DFT results

Formula	Case	Theory	Remark	Result
gas-phase reaction AlH2(CH3O) → AlH3 + HCHO	-	CCSD(T)//PBE0-D3(BJ)	the same calculation in ωB97M-V missed its lab check	ΔH<sub>r</sub>(T = 298 K) 221.8 kJ mol⁻¹
the gas-phase reaction Al(CH3CH(CH2)CH3)2(EtCp) → Al(CH3CH(CH2)CH3)2 + EtCp	-	r2SCAN-D4//PBE0-D3(BJ)	not checked against measurements	ΔH<sub>r</sub>(T = 298 K) 314.3 kJ mol⁻¹
gas-phase reaction SiH4 → SiH3 + H	-	PBE0-D3(BJ)	not checked against measurements	ΔH<sub>r</sub>(T = 298 K) 365.3 kJ mol⁻¹; entropy change of the reaction at 298 K and 1 bar 127 J/(mol K)
gas-phase reaction SiF(CH3)3 → SiF(CH3)2 + CH3	-	r2SCAN+rVV10//PBE0-D3(BJ)	not checked against measurements	ΔH<sub>r</sub>(T = 298 K) 369.8 kJ mol⁻¹
gas-phase abstraction Ir(MeCp)(chd) + NH2 → Ir(cyclo[CH2CHCHCHCHCH])(MeCp) + NH3	chd: 1,3-cyclohexadiene	PW6B95-D3(BJ)//ωB97X-D3(BJ)	the same calculation in ωB97M-V missed its lab check on transition metals' reaction enthalpies	ΔH<sub>r</sub>(T = 298 K) -78.4 kJ mol⁻¹
gas-phase reaction TiCp2Me2 + HF → TiCp2MeF + CH4	-	ωB97M-V//PBE0-D3(BJ)	not checked against measurements	298 K reaction enthalpy -192.7 kJ mol⁻¹; G(products) − G(reactants) at 298 K and 1 bar -194 kJ mol⁻¹; G(products) − G(reactants) at 500 K and 1 bar -194 kJ mol⁻¹; G(products) − G(reactants) at 700 K and 1 bar -193 kJ mol⁻¹
gas-phase reaction GeH3(NHtBu) → GeH3(NH2) + Me2C=CH2	-	ωB97M-V//PBE0-D3(BJ)	not checked against measurements	298 K reaction enthalpy 62.8 kJ mol⁻¹; G(products) − G(reactants) at 298 K and 1 bar 10 kJ mol⁻¹; G(products) − G(reactants) at 500 K and 1 bar -26 kJ mol⁻¹; G(products) − G(reactants) at 700 K and 1 bar -62 kJ mol⁻¹
gas-phase reaction Al(EtCp)(CH3)2 → AlH(CH3)2 + cyclo[C(CHCH3)CHCHCHCH]	-	ωB97M-V//PBE0-D3(BJ)	this method missed its lab check	ΔH<sub>r</sub>(T = 298 K) 185.0 kJ mol⁻¹